First-principles data

| formula | case | method | remark | mean initial-state O 1s core-level shift (CLS) in binding energy vs. the same atoms without the defect [eV] |
|---|---|---|---|---|
| a-InZnO (In:Zn = 1:3) | 12 non-hydroxyl O atoms (those within 4 Å of the defect) at interstitial H (charge -1; as a hydroxyl; nearest metals Zn at 2.4 Å, Zn at 2.4 Å, Zn at 2.7 Å, Zn at 2.8 Å and Zn at 2.9 Å) | r2SCAN | not checked against measurements; a learned potential made the glass; it may ionize in a larger cell; metals trap two of the electrons, and in HSE06 such forms are almost never as stable as charge +1; includes a lasting rearrangement of the glass; without the cell's charged background, about 0.2 eV higher per unit of positive charge | -0.09 |
| amorphous In-Ga-Zn-O (In:Ga:Zn = 2:1:3) | 10 non-hydroxyl O atoms (those within 4 Å of the defect) at interstitial H (charge -1; as a hydroxyl; nearest metals Zn at 2.5 Å, In at 2.5 Å, Zn at 2.5 Å, Zn at 2.6 Å and In at 2.7 Å) | r2SCAN | not checked against measurements; a learned potential made the glass; it may ionize in a larger cell; metals trap two of the electrons, and in HSE06 such forms are almost never as stable as charge +1; without the cell's charged background, about 0.2 eV higher per unit of positive charge | -0.12 |
| amorphous Ga-Zn oxide (Ga:Zn = 2:1) | 11 O atoms (those within 4 Å of the defect) at interstitial H (charge -1; as H on metal; nearest metals Ga at 1.6 Å, Zn at 1.9 Å, Ga at 3.0 Å, Ga at 3.3 Å and Ga at 3.6 Å) | r2SCAN | not checked against measurements; a learned potential made the glass; usually not the lowest form at this charge; includes a lasting rearrangement of the glass; without the cell's charged background, about 0.2 eV higher per unit of positive charge | -0.01 |
| a-InGaO (In:Ga = 3:1) | 12 non-hydroxyl O atoms (those within 4 Å of the defect) at interstitial H (charge -1; as a hydroxyl; nearest metals Ga at 2.3 Å, In at 2.6 Å, In at 2.8 Å, Ga at 3.0 Å and In at 3.3 Å) | r2SCAN | not checked against measurements; a learned potential made the glass; the structure isn't a minimum in HSE06; it may ionize in a larger cell; metals trap two of the electrons, and in HSE06 such forms are almost never as stable as charge +1; includes a lasting rearrangement of the glass; without the cell's charged background, about 0.2 eV higher per unit of positive charge | 0.06 |
| amorphous In-Ga-Zn-O (In:Ga:Zn = 3:2:1) | 13 O atoms (those within 4 Å of the defect) at interstitial H (charge -1; as H on metal; nearest metals Ga at 1.7 Å, Ga at 1.9 Å, Ga at 2.8 Å, Ga at 2.9 Å and In at 3.3 Å) | r2SCAN | not checked against measurements; a learned potential made the glass; usually not the lowest form at this charge; without the cell's charged background, about 0.2 eV higher per unit of positive charge | -0.13 |
| a-InZnO (In:Zn = 2:1) | 11 O atoms (those within 4 Å of the defect) at an O vacancy holding one H (charge +1; as H on metal; the missing O was bonded to 4 In; nearest metals In at 1.9 Å, In at 2.1 Å, In at 2.4 Å, In at 2.6 Å and In at 3.3 Å) | r2SCAN | not checked against measurements; a learned potential made the glass; without the cell's charged background, about 0.2 eV higher per unit of positive charge | 0.14 |